Calculated properties

Compound; Space group; Case; Method; Remark; Result
hydroxylated m-ZrO2(-111) at a bridging OH coverage of 4.5 nm⁻²; -; "surface Zr atom (bonded to 6 O, and to N of the adsorbate; 1.5 Å below the adsorbate-free surface's top heavy atom; one of 2 alike) beside the adsorbed product of the step O-Zr(C5H5)(NMe2)2* + O3 → O-Zr(NMe2)2(C5H5O3)* (earlier: ZrCp(NMe2)3 binds at O-H and loses NMe2 as HNMe2), coverage = 0.75/nm2"; r2SCAN on r2SCAN+rVV10 geometries; the product may have lower forms; "ground-state Bader charge of Zr 2.65 e; final-state Bader charge of Zr, including the core-hole charge 2.67 e; spread of the Zr 3d5/2 initial-state shifts across like atoms (highest minus lowest) 0.30 eV"
α-quartz O2Si; #154; Zr-for-Si substitution adjacent to a missing O atom, charge +2, atom: Zr with 6 O at 1.89 to 2.64 Å, part of the defect; r²SCAN; -; ground-state Bader charge of Zr 2.61 e
HfO4Zr; #7; C-for-O substitution adjacent to a N-for-O substitution, polar o-phase, Hf/Zr on alternating (001) planes, q = +3, first O site: 2 × Hf at 2.04–2.13 Å, 1 × Zr at 2.17 Å, second O site: 2 × Hf at 2.13–2.25 Å, 2 × Zr at 2.13–2.26 Å; r²SCAN; -; "Bader charge on a single Zr atom at 3.0 Å from the defect centre 2.65 e; Bader charge on a single O atom at 3.1 Å from the defect centre -1.33 e; mean Bader charge per atom for 2 O atoms lying 3.3 Å from the defect center -1.35 e; Bader charge on a single Hf atom at 3.3 Å from the defect centre 2.65 e; Bader charge on a single O atom at 3.4 Å from the defect centre -1.35 e; Bader charge on a single Zr atom at 3.6 Å from the defect centre 2.67 e"
NiAl; Pm-3m; Zr on Al's site at the antiphase boundary on (112), with a shift of 1/2[11-1]; r²SCAN; -; "Bader charge of Zr at the site nearest the fault plane 1.37 e; shortest interatomic distance from Zr at the site adjacent to the fault plane (closest site) 2.542 Å; Bader charge on Zr in the bulk-like region far from the fault 1.47 e; Zr nearest-neighbour distance far from the fault plane 2.546 Å; relaxation volume at a bulk-like site far from the fault plane 10.4 Å³"